Q: What does r²SCAN+U give for monoclinic MnFeO2 (C2/m)?
A: The total magnetic moment per atom is 0.00 μB per atom.

Q: What does HSE06 give for tetragonal RhVO4 (I41md)?
A: The calculated minimum direct energy gap is 1.37 eV.

Q: What does HSE06 give for monoclinic ZrNI (P21/c)?
A: The calculated energy gap is 2.50 eV.

Task: estimate the HSE06 result for tetragonal K3BP2 (P42/mnm).
Answer: calculated minimum direct energy gap 2.44 eV

Q: What does r2SCAN give for RbCrF4 (P4/mbm)?
A: The magnetic polarization (J = μ_0M) from r2SCAN is 0.00 T.

Q: What does r²SCAN+rVV10 give for trigonal LiNiSe2 (P-3m1)?
A: The Se p-orbital weight at the Fermi level E_F is 71 %.

Task: estimate the r²SCAN+rVV10 result for orthorhombic RbNi(SeH)Se (Pnma).
Answer: volume 24.2 Å3/atom

Q: What does HSE06 give for SrPa2O6 (P-3m1)?
A: The volume is 13.9 Å3/atom.